formula & space group & functional & density of states effective mass for electrons [m0] & conduction-band effective DOS at room temperature [cm⁻³] & energy separation between the two lowest conduction bands [eV] & hole effective mass [m0] & density-of-states mass m_d* for holes [m0] & effective density of states at the valence band edge at room temperature [cm⁻³] \\
\hline
HfZr3S8 & R-3m & r2SCAN+rVV10 & 1.0 & 2.5e+19 & 0.02 & 0.89 & 3.1 & 1.4e+20 \\
C17H14N4S & P21 & r2SCAN+rVV10 & 4.7 & 2.6e+20 & 0.05 & 2.1 & 2.4 & 9.6e+19 \\
CsRbTiSe2S & C2/m & r2SCAN+rVV10 & 6.7 & 4.3e+20 & 0.75 & 5.6 & 8.2 & 5.9e+20 \\
K4Be3O5 & C2/c & r²SCAN & 0.52 & 9.4e+18 & 1.59 & 17 & 15 & 1.5e+21 \\